Calculated properties

Task: estimate the r²SCAN result for an O atom (bonded to 2 Ga and 1 Zn; 3.90 Å from the defect) at an O vacancy (charge +2; the missing O was bonded to 3 Ga; nearest metals Ga at 2.0 Å, Ga at 2.5 Å, Ga at 3.1 Å, Ga at 3.5 Å and Ga at 3.5 Å) in amorphous Ga-Zn oxide (Ga:Zn = 2:1) (remark: not checked against measurements; a learned potential made the glass; without the cell's charged background, about 0.2 eV higher per unit of positive charge; with the core hole its sign may differ).
Answer: initial-state O 1s core-level binding energy shift relative to the O average in the defect-free film -0.29 eV and initial-state O 1s core-level binding energy shift relative to the same atom in the defect-free structure -0.08 eV

Task: estimate the r²SCAN+rVV10 on rev-vdW-DF2 geometries result for an ordered monolayer of the carboxylic acid C7H6O2 (R-COOH → RCOO* + ½ H2, R = phenyl) on bare (100) surface of ZrN (2-molecule cell, 3.82 molecules/nm²) (remark: not checked against measurements).
Answer: grafting energy per molecule from the vapour onto the ungrafted surface (favourable when negative) -3.54 eV and bare-substrate work function 2.28 eV

Task: estimate the BEEF-vdW on rev-vdW-DF2 geometries result for an ordered monolayer of the sulfonic acid C12H26O3S (R-SO3H → RSO3* + H*, R = dodecyl, H* on a surface anion) on rutile GeO₂, clean (110) surface (1-molecule cell, 2.8 molecules/nm²) (remark: not checked against measurements; sensitive to the slab's thickness).
Answer: grafting energy per molecule from the vapour onto the ungrafted surface (favourable when negative) -2.62 eV

Task: estimate the harmonic transition-state theory on optB88-vdW//rev-vdW-DF2 result for the Langmuir–Hinshelwood reaction between Mo(OH)Cl₄* and H* giving MoCl₄* and H₂O* on Mo/N-terminated beta-Mo₂N(001) (remark: the same calculation in rev-vdW-DF2 missed its lab check on barriers; only an estimate, as no saddle converged).
Answer: common logarithm of the rate constant of the forward reaction in s⁻¹ per site, at 200 °C and unit coverages -4.5, common logarithm of the rate constant of the forward reaction in s⁻¹ per site, at 300 °C and unit coverages -1.2, common logarithm of the rate constant of the forward reaction in s⁻¹ per site, at 400 °C and unit coverages 1.1 and common logarithm of the rate constant of the back reaction in s⁻¹ per site, at 300 °C and unit coverages 0.7

Task: estimate the r²SCAN on r²SCAN+rVV10 geometries result for a C atom (in a molecule with no bond to the surface; bonded to 4 C) of intact adsorbed tBuCOOH on silylated SiO₂ (α-cristobalite, (101) face) with 2.4 –OSi(CH₃)₃ and 2.4 residual OH per nm² (adsorbed at a surface density of 0.61 × 10¹⁴ per cm²) (remark: one of several forms of this termination; at best metastable, as a reacted form is lower).
Answer: C Bader charge (ground state) 0.07 e, net Bader charge of the core-ionized carbon atom, core-hole charge included -1.00 e and Bader electrons gained by the adsorbate upon core-hole creation (overestimates the charge transfer) 0.07

Q: What does r²SCAN+rVV10//rev-vdW-DF2 give for the reaction Sc(Me-amd)Cp2* → Sc(cyclo[CCHCHCHCH])(Me-amd)(Cp)* + H* on Al/Sc-terminated Al3Sc(111) precovered with 2.0 (Cp) per nm² (2.03 nm² cell, Me-amd: N,N'-dimethylacetamidinate) (remark: the same calculation in rev-vdW-DF2 missed its lab check on clean surfaces' barriers; any barrier to entering the layer is left out)?
A: The apparent activation barrier, referenced to the gas-phase reactant is 0.32 eV.

Q: What does r²SCAN-D4/SMD//B3LYP-D4 give for Si–N bond cleavage in SiH(OH)₂-NHSiH₃ (a silicon nitride cluster model) by HF₂⁻ with NH₄⁺ in aqueous solution (3 additional explicit water molecules, 1 M preassociated etchant, associative pathway) (remark: this method missed its lab check; the change with temperature is unreliable; ωB97M-V's Si-N barriers are far below those from measured etch rates)?
A: The log10 of the reaction rate per bond in 1/s from the Eyring equation at 80 °C with the preassociated etchant complex at 1 M is 5.7.

Task: estimate the PBEsol result for layered hexagonal (held flat) GaN with Ca on 16.7% of the cation sites and Hf on 16.7% of the cation sites (clamped to the wurtzite phase's (0001) plane at +2% biaxial strain, one quasi-random Ga32Ca8Hf8N48 cell) (remark: not checked against measurements).
Answer: total energy difference with respect to the wurtzite-phase film 231.4 meV per formula unit

Q: What does rev-vdW-DF2 give for Al(N(CH₃)₂)Cl₂ adsorbate on RuAl(110) with mixed Al/Ru termination (remark: this method missed its lab check)?
A: The ΔE_ads (negative for stable adsorption) is -2.65 eV and the formation energy w.r.t. Al(s) + CH₄(g) + NH₃(g) + HCl(g) + H₂(g) is -3.19 eV.

Task: estimate the PBEsol result for the band of the umbrella of CH3 bonded to Si (one mode per cell) at the reacting site after the step SiH3CH3(g) → SiH2CH3* + H* (at the two atoms of one dimer (bare Si and bare Si)) on clean Si0.5Ge0.5(001)-2×1 (2.5 nm² cell) (remark: the product may have lower forms).
Answer: harmonic vibrational frequency 1204 1/cm

Task: estimate the optB88-vdW//rev-vdW-DF2 result for N₂H₄(ad) on a Mo(110) slab preloaded with 2.3 acac ligands per nm² (1.75 nm² cell, acac: acetylacetonate) (remark: the same calculation in rev-vdW-DF2 missed its lab check on clean surfaces; the layer has a lower arrangement that the search missed).
Answer: ΔE_ads (negative for stable adsorption) -1.81 eV

Task: estimate the rev-vdW-DF2 result for RhCl(CO)2 adsorbed on Si-terminated MnP-type RhSi(011) (axes b < a < c) precovered with 7.6 CH3 per nm² (slab area 1.58 × 10⁻¹⁴ cm² per cell) (remark: this method missed its lab check on clean surfaces; the surface itself rearranges; the layer rearranges into a higher form than its reference, and a lower one may exist; it may split as it lands; the search may have missed a lower arrangement of the layer).
Answer: change in adsorption energy relative to the clean surface (positive = weaker binding) 1.59 eV

Task: estimate the transition-state theory on ωB97M-V//r²SCAN+rVV10 result for the ligand transfer F* + HCl → Cl* + HF, which hands Cl to the added Zn atom (originally bonded to 5 F) on (110) ZnF₂ with one additional ZnF₂ unit (periodic surface cell, 1.65 nm² in area) (remark: r2SCAN+rVV10 missed its lab check on barriers; the products lie above the transition state).
Answer: lg(k/s⁻¹) at 150 °C, reactant already adsorbed 11.5, lg(k/s⁻¹) at 250 °C, reactant already adsorbed 11.6 and lg(k/s⁻¹) at 350 °C, reactant already adsorbed 11.7

Task: estimate the harmonic transition-state theory on rev-vdW-DF2 result for the reaction Ru(chd)(CO)3* → Ru(chd)(CO)2* + CO* on Ru(10-15) precovered with 1.2 chd per nm² (1.69 nm² cell, chd: 1,3-cyclohexadiene) (remark: this method missed its lab check on clean surfaces' barriers; may be too fast, as any rise to the separated fragments isn't counted).
Answer: log10 of the reactive uptake coefficient at 300 °C, excluding site blocking by the layer 0.0

Q: What does HSE06-D3(BJ)//r²SCAN+rVV10 give for the reaction Mg(C5H5)2(g) + H* → MgC5H5* + C5H6(g) (exchange with a surface group; the molecule's C atom bonds to the surface group's H atom, and the rest of the molecule stays on the surface) at a surface N adatom on H-covered 2×2 InN(0001) with adsorbed N adatoms (slab model with a 1.30 nm² lateral cell) (remark: not checked against measurements; a barrierless path may exist; a higher saddle may lie on the way; the saddle covers only a later part of the step; the saddle covers only part of the step)?
A: The reverse barrier height with respect to the products in their adsorbed state is 0.36 eV.

Q: What does HSE06 give for the Si–vacancy complex (Si_As–Va_Ga) in GaAs (charge -1, spin 1/2, about Cs symmetry, nucleus: Ga with 4 As at 2.45 to 2.47 Å, 2.46 Å from the atom with the most spin, mean of 2 alike) (remark: this charge is never the stable one)?
A: The Voronoi spin population of the atom is 0.020 electrons, the s-projected spin magnetization within the atom's PAW sphere is -0.003 electrons, the PAW-sphere p spin population of the atom is 0.006 electrons and the N_d↑ − N_d↓ in the atom's PAW sphere is 0.009 electrons.

Task: estimate the DD-PBE0 on HSE06 geometries result for the F–Sc complex (F_O–Sc_Hf) in HfZrO₄ (space group Pc) (polar orthorhombic phase, Hf and Zr in alternate (001) planes, charge -1, spin 1/2, on the O site with 2 Hf and 1 Zr at a mean 2.11 Å, about C1 symmetry, nucleus: Zr with 7 O at 2.02 to 2.30 Å, 3.52 Å from the atom with the most spin).
Answer: Voronoi spin population of the atom 0.006 electrons

Q: What does DD-r²SCAN give for Si on Al's site next to a vacancy of O in rhombohedral LaAlO3 (space group R-3c) (in its lowest form at each charge) (remark: rough, as the host's stress is far from linear; the pair may not be bound; not checked against measurements)?
A: The relaxation volume in charge state +2 with the Fermi level at the valence band maximum is -3.3 Å³ and the relaxation volume for q = +2, E_F at the CBM is -6.0 Å³.

Q: What does HSE06 give for the N–vacancy complex (N_O–Va_Ga) in β-Ga₂O₃ (space group C2/m) (with the Ga site 4-coordinated by O (⟨d⟩ = 1.84 Å) and the O site 3-coordinated by Ga (⟨d⟩ = 1.87 Å), net spin moment 1 μ_B at q = +1, 2 μ_B at q = 0, q = +1 metastable) (remark: it has rearranged away from the named sites; the same atoms are lower as another defect; one charge is never the lowest (negative U); such values missed their lab check)?
A: The structural relaxation energy of the q = +1 state from the atomic positions of the q = 0 state is 2.28 eV.

Task: estimate the r²SCAN+rVV10 result for wurtzite AlN with B on 4.17% of the cation sites and La on 4.17% of the cation sites (stress-free, one quasi-random Al44B2La2N48 cell, lowest unconstrained path found for polarization reversal in 48 formula units) (remark: not checked against measurements).
Answer: polarization reversal barrier 72.8 meV per formula unit

Task: estimate the r²SCAN result for Ge (Fd-3m) with Mg on 3.12% of the Ge sites (1.4×10²¹ cm⁻³) (periodic array of neutral dopants, at the undoped r2SCAN lattice).
Answer: direction-averaged linear strain of the lattice at zero stress 0.433 % and doping-induced linear strain coefficient β (ε = βN) 3.17 Å³

Q: What does HSE06 ΔSCF on r²SCAN geometries give for an O atom (of a hydroxyl; neighbours Ga at 1.87 Å (which has 4 O), In at 2.20 Å (5 O); H at 0.975 Å; 0.97 Å from the defect) at interstitial H (charge +1; as a hydroxyl; nearest metals Ga at 2.4 Å, In at 2.6 Å, Ga at 2.7 Å, Zn at 2.9 Å and Ga at 3.2 Å) in non-crystalline In–Ga–Zn oxide with [In]:[Ga]:[Zn] = 1:3:2 (remark: a learned potential made the glass; without the cell's charged background, about 0.2 eV higher per unit of positive charge)?
A: The ΔE_B(O 1s) with respect to the pristine-film O average is 1.67 eV.

Q: What does DD-RSH-CAM give for substitutional Fe on the Zr site (Fe_Zr) in rhombohedral Pb₂ZrTiO₆ (space group R3m)?
A: The minimum Fe–O interatomic distance in charge state +2 is 1.99 angstrom, the Fe displacement from the ideal lattice site, charge state +2 is 0.35 angstrom, the minimum Fe–O interatomic distance in charge state -1 is 1.91 angstrom, the Fe displacement from the ideal lattice site, charge state -1 is 0.17 angstrom, the minimum Fe–O interatomic distance in charge state -2 is 2.01 angstrom and the Fe displacement from the ideal lattice site, charge state -2 is 0.10 angstrom.

Task: estimate the r²SCAN result for S substitutional for Si at the C11b WSi₂ (211) twin boundary (solute on the Si site 2.0 Å away from the interface plane, boundary area of 0.85 nm² per solute atom) (remark: not checked against measurements).
Answer: impurity segregation energy with respect to a substitutional lattice site in bulk WSi₂ (negative if bound) -0.16 eV

Task: estimate the r²SCAN molecular dynamics result for one impact of a neutral 5 eV Cl atom on NH₂/NH-terminated amorphous Si₃N₄ after structural rearrangement (normally incident, aim offset 0.1 Å from the highest Si atom, line passing H (0.7 Å above the top) at 0.60 Å and N (at the top) at 0.66 Å, slab 0 K, depth origin at the host's highest atom, increasing downward, negative above) (remark: the total energy wasn't well conserved; one trajectory, not a mean; a learned potential made the glass).
Answer: slab kinetic energy at 1.3 fs 0.00 eV, slab kinetic energy at 13.3 fs 0.05 eV, slab kinetic energy at 25.3 fs 0.08 eV, slab kinetic energy at 39.2 fs 1.80 eV, slab kinetic energy at 58.4 fs 2.10 eV and slab kinetic energy at 80.2 fs 1.55 eV

Q: What does CCSD(T)//ωB97X-D3(BJ) give for dissociative ionization of gas-phase NbCl₅(PH₃) by electron impact to give NbCl₄(PH₃)⁺ + Cl + 2e⁻ (remark: not checked against measurements)?
A: The thermochemical threshold at 0 K is 10.33 eV.

Task: estimate the PBEsol result for a kink in the step along [1-11] on the (110) surface of W (space group Im-3m) (unreconstructed, from the vicinal (11 7 -2) surface with kinks 7.3 Å apart and terraces 8.7 Å wide, mean over the W atoms with 12 neighbours within 3.28 Å).
Answer: atomic shift from the bulk-truncated position perpendicular to the vicinal plane (positive toward the vacuum) 0.04 angstrom, average bond length change relative to bulk -0.3 % and mean energy of the filled d states (E_F set to zero) -2.66 eV

Q: What does ωB97M-V//r²SCAN+rVV10 give for Hf(NEtMe)4 adsorbed on Ge(100)-(2×1), with one OH and one H on each dimer, and every OH on the same side of the row (coverage 0.39 per nm², intact) (remark: not checked against measurements; at best metastable, as a reacted form is lower in r2SCAN+rVV10)?
A: The binding energy to the surface (negative if bound) is -1.34 eV.

Task: estimate the r²SCAN with a full core hole result for an O atom (neighbours Ga at 1.82 Å (which has 4 O), Ga at 1.88 Å (4 O), Ga at 2.04 Å (4 O); 2.3 Å from the defect) at an O vacancy (charge 0; the missing O was bonded to 3 Ga; nearest metals Ga at 1.5 Å, Ga at 1.6 Å, Ga at 2.2 Å, Ga at 3.5 Å and Ga at 3.9 Å) in amorphous indium-gallium oxide (1:5 In:Ga) (broadened by 1 eV, energy scale aligned to the experimental peak of ZnO) (remark: such values missed their lab check; a learned potential made the glass).
Answer: O K-edge XANES onset energy at σ = 0.25 Mb 532.47 eV, O K-edge XAS centroid (528–548 eV) 538.63 eV, position of the 1st of 4 absorption peaks at the O K edge 534.4 eV, O K-edge absorption peak energy (2nd of 4 peaks) 536.1 eV, photon energy at the 3rd of 4 O K-edge absorption maxima 539.5 eV and X-ray absorption peak energy E_p (O K edge, 4th of 4 peaks) 545.2 eV

Q: What does rev-vdW-DF2 give for CH₂NCH on IrSi(011) (axes b < a < c), Si termination, precovered with 7.6 Si per nm² (slab area 1.57 × 10⁻¹⁴ cm² per cell) (remark: this method missed its lab check on clean surfaces)?
A: The reaction energy to form it from the gases CH₄, NH₃ and H₂ is 1.50 eV and the change in adsorption energy relative to the clean surface (positive = weaker binding) is -1.05 eV.

Task: estimate the rev-vdW-DF2 result for the cyclo[CH(SiCl₃)CHCHCHCH]* → cyclo[CH(SiCl₂)CHCHCHCH]* + Cl* step on C54-TiSi₂(131) (Si/Ti termination, axes a < b < c) (remark: this method missed its lab check).
Answer: forward barrier E_a,fwd, referenced to the adsorbed reactant 0.49 eV and apparent activation barrier, referenced to the gas-phase reactant -1.41 eV

Task: estimate the r²SCAN+rVV10 result for the etch step *OH + *OH → *O + H2O(g) (H2O forming from OH and a neighbouring OH; once the site has reacted with 2 HBr) on clean (110) surface of RuO₂ (periodic surface cell, 1.18 nm² in area) (remark: r2SCAN+rVV10's magnetism here may be an artefact).
Answer: Bader charge of the reacting H atom at the transition state 0.62 e